DFT results

## LuGaGe (space group No. 74)
MACE-MPA-0 (machine-learned potential) results
cell volume per atom: 19.7 A^3/atom

## NaBiZr<sub>2</sub>O<sub>6</sub> (space group No. 99)
DFT (PBEsol) results
m<sub>e</sub>*: 0.86 m_0

## LiNO2 (space group No. 44)
DFT (PBEsol) results
remark: without LO-TO splitting
highest optical phonon frequency at Γ: 1359 cm^-1

## NiAs-type MnO (space group P63/mmc)
DFT (PBE) results
magnetization M: 0.00 μB/atom

## WCrGe<sub>2</sub>Si<sub>2</sub> (space group No. 38), (001) plane strained biaxially by +3%
DFT (PBE) results
lattice parameter a: 4.707 Å
lattice constant b: 4.711 Å
unit-cell parameter c: 7.867 Å
mass per unit volume: 8.324 g/cc
average nearest-neighbor distance: 2.581 Å
d<sub>min</sub>(W–first shell): 2.638 Å

## In<sub>3</sub>ScO<sub>6</sub> (space group No. 146)
DFT (PBE) results
cell volume per atom: 13.0 A^3/atom

## ScNbFe<sub>4</sub> (space group No. 187), under 7.5 GPa
DFT (PBE) results
near-Fermi-level density of states (DOS, window half-width ≈ 0.4 eV): 1.074 states/eV per atom
degree of spin polarisation around E<sub>F</sub>: -5.63 %
highest spin magnetic moment among all atomic sites: 1.609 μB

## NaCuAl<sub>2</sub>O<sub>4</sub> (space group No. 187)
SevenNet-l3i5 (machine-learned potential) results
remark: without LO-TO splitting
highest optical phonon frequency at Γ: 782 cm^-1

## W2Mo5 (space group C2/m)
r2SCAN meta-GGA results
near-Fermi-level density of states (DOS, window half-width ≈ 0.2 eV): 0.518 states/eV per atom

## Zr<sub>2</sub>SSe<sub>2</sub>Te (space group No. 156), -1% uniaxial strain parallel to [1-100]
r2SCAN+rVV10 results
near-Fermi-level density of states (DOS, window half-width ≈ 0.4 eV): 0.355 states/eV per atom

## Hf<sub>2</sub>InC MAX phase
DFT (PBEsol) results
E<sub>form</sub>: -0.79 eV atom⁻¹

## CsCl-type CoSi (space group No. 221)
DFT (PBE) results
mass per unit volume: 6.695 g/cc
average nearest-neighbor distance: 2.411 Å
lattice parameter a: 2.784 Å
smallest separation between any cobalt atom and another atom: 2.411 Å
experimental value: CoSi (cubic, P213): density = 6.65 g/cm³

## MoNiSi (space group No. 216)
DFT (PBEsol) results
near-Fermi-level density of states (DOS, window half-width ≈ 0.2 eV): 1.113 states/eV per atom
average electron speed at the Fermi level: 2.089 10⁵ m/s
degree of spin polarisation around E<sub>F</sub>: 18.09 %
highest spin magnetic moment among all atomic sites: 0.910 μB
polarization-averaged intraband plasma energy: 3.492 eV
direction-averaged ρλ: 10.51 10⁻¹⁶ Ω m²

## InTe, sheet, in the unit cell of InSe
optB88-vdW results
ionization potential: 5.04 eV

## Zn<sub>4</sub>SnGeSi<sub>2</sub>N<sub>8</sub> (space group No. 1)
DFT (PBE) results
largest Sn–ligand distance in the first coordination shell: 2.076 Å

## MgCo<sub>3</sub>O<sub>4</sub> (space group No. 38)
r2SCAN meta-GGA results
remark: not the ground state; doubtful
harmonic mean of the directional hole effective masses: 6.137 m_0